DFT results

clean TiN(100) surface, reaction C5H9O2* + H2 → tBuCOOH + H* at a full inhibitor layer of pivalic acid (bound by tBuCOOH → C5H9O2* + ½ H2; 3.9 per nm²), lateral cell area: 1.78 nm² by r²SCAN+rVV10 (remark: this method missed its lab check on layers' densities and losses; the reference surface relaxed to a lower form) -> reaction energy from the separated reactants to the adsorbed products 1.62 eV, overall energy change of reaction from isolated reactants to isolated products 2.22 eV, gaseous product desorption energy 0.61 eV
bare Cu(111) surface, reaction HfCl4 → HfCl3* + Cl* at a full inhibitor layer of butyltrihydroxysilane (bound by Si(nBu)(OH)3 → SiC4H11O3* + ½ H2; 5.4 per nm²), lateral cell area: 1.48 nm² by r²SCAN+rVV10 (remark: not checked against measurements; includes a rearrangement of the surface; other bonds change too; the reference layer relaxed to a lower form) -> reaction energy from the separated reactants to the adsorbed products 0.20 eV
W(110) surface covered by half a monolayer of oxygen on triply coordinated sites in a (2×1) pattern, reaction MoO2Cl2 → MoOCl2* + O*, lateral cell area: 1.13 nm² by RPBE//r²SCAN+rVV10 (remark: not checked against measurements; the path was followed in a higher electronic state) -> reaction energy from the separated reactants to the adsorbed products -0.50 eV
amorphous SiO2 with 4.1 F per nm², reaction Ru(PhEt)(Et-chd) → Ru(PhEt)* + Et-chd (Ru(PhEt)(Et-chd) = (1-ethyl-1,4-cyclohexadiene)(ethylbenzene)ruthenium), 1.45 nm² cell by HSE06-D3(BJ)//r²SCAN+rVV10 (remark: not checked against measurements; a structure isn't fully relaxed; one patch of a glass that a learned potential made; the slab has a lower form) -> overall energy change of reaction from isolated reactants to isolated products 2.68 eV
amorphous HfO2 film surface with an areal OH density of 6.7/nm², reaction Si3H8 → SiH2(SiH3)* + SiH3*, lateral cell area: 1.19 nm² by r²SCAN+rVV10 (remark: not checked against measurements; one patch of a glass that a learned potential made; other bonds change too) -> reaction energy from the separated reactants to the adsorbed products -0.52 eV
bare Ru(0001) surface, reaction [C3H3N2]* + Ru(tmm)(CO)3 → [C3H3N2]Ru(tmm)(CO)2* + CO (Ru(tmm)(CO)3 = tricarbonyl(trimethylenemethane)ruthenium) at a full inhibitor layer of imidazole (bound by imidazole → C3H3N2* + ½ H2; 4.4 per nm²), less one molecule per cell,, lateral cell area: 1.57 nm² by r²SCAN+rVV10 (remark: not checked against measurements; other bonds change too) -> reaction energy from the separated reactants to the adsorbed products -1.90 eV, overall energy change of reaction from isolated reactants to isolated products 0.16 eV
(NH2 + H)/Si(100)-(2×1) (1 NH2 and 1 H per dimer, all NH2 on the same side of the row), reaction N-H* + MoCl5 → N-MoCl4* + HCl at a full inhibitor layer of butanethiol (bound by BuSH + NH2* → C4H9S* + NH3; 3.4 per nm²), less one molecule per cell,, lateral cell area: 1.18 nm² by HSE06-D3(BJ)//r²SCAN+rVV10 (remark: not checked against measurements) -> reaction energy from the separated reactants to the adsorbed products -0.67 eV, overall energy change of reaction from isolated reactants to isolated products -0.35 eV
amorphous MoO3 with an OH density of 4.1 nm⁻², as a model of native Mo oxide, reaction Ru(EtCp)2 → C14H17Ru* + H* (by C-H scission; Ru(EtCp)2 = bis(ethylcyclopentadienyl)ruthenium) at a full inhibitor layer of butanethiol (bound by BuSH + OH* → C4H9S* + H2O; 4.1 per nm²), lateral cell area: 1.46 nm² by HSE06-D3(BJ)//r²SCAN+rVV10 (remark: not checked against measurements; a surface atom is drawn up, over an unknown barrier; one patch of a glass that a learned potential made) -> reaction energy from the separated reactants to the adsorbed products 0.44 eV
Al2O3 (amorphous, 7.2 surface F per nm²), reaction Ru(PhEt)(Et-chd) → Ru(PhEt)* + Et-chd (Ru(PhEt)(Et-chd) = (1-ethyl-1,4-cyclohexadiene)(ethylbenzene)ruthenium), lateral cell area: 1.11 nm² by optB88-vdW//r²SCAN+rVV10 (remark: not checked against measurements; one patch of a glass that a learned potential made; the slab has a lower form) -> reaction energy from the separated reactants to the adsorbed products 0.12 eV, overall energy change of reaction from isolated reactants to isolated products 0.79 eV, gaseous product desorption energy 0.67 eV
β-Si3N4(0001) with 6.0 Cl and 6.0 NH per nm², reaction N-H* + RuO4 → N-RuO3(OH)*, 1.50 nm² cell by r²SCAN+rVV10 (remark: not checked against measurements) -> reaction energy from the separated reactants to the adsorbed products 2.63 eV
bare Mo(110), reaction MoO2Cl2 → MoO2Cl* + Cl* at a full inhibitor layer of (dimethylamino)dimethyl(octyl)silane (bound by SiMe2(nOct)(NMe2) → SiC12H28N* + ½ H2; 2.6 per nm²), 1.54 nm² cell by optB88-vdW//r²SCAN+rVV10 (remark: not checked against measurements; other bonds change too; the inhibitors move aside, over an unknown barrier) -> reaction energy from the separated reactants to the adsorbed products -3.53 eV